amorphous SiO2 surface with an OH density of 4.1 nm⁻², reaction O-H* + Mo(MeCp)(CO)2(NO) → O-Mo(CO)2(NO)* + MeCpH (Mo(MeCp)(CO)2(NO) = dicarbonyl(methylcyclopentadienyl)(nitrosyl)molybdenum), cell footprint 1.45 nm² by r2SCAN+rVV10 (remark: this method missed its lab check on barriers; one patch of a glass that a learned potential made; the slab has a lower form) => barrier height measured from the adsorbed state 1.79 eV, transition-state energy relative to the separated reactants 0.62 eV
Si(100) (2×1) reconstructed surface with every dimer atom capped by one H, reaction Si-H* + HfCp(NMe2)3 → Si-Hf(C5H5)(NMe2)2* + HNMe2 (HfCp(NMe2)3 = (cyclopentadienyl)tris(dimethylamido)hafnium), cell footprint 1.18 nm² by optB88-vdW//r2SCAN+rVV10 (remark: r2SCAN+rVV10 missed its lab check on barriers) => barrier height measured from the adsorbed state 0.65 eV, transition-state energy relative to the separated reactants -0.22 eV